Computed values

| compound | symmetry | case | functional | remark | energy of side-by-side H₂S dissociation products with the DFT functional chosen for the trial [eV] |
|---|---|---|---|---|---|
| Cu2CdSnSeS3 | Cm | (010) surface | r2SCAN+rVV10 | on (010), S next to Cd and Cu, H to S | -1.39 |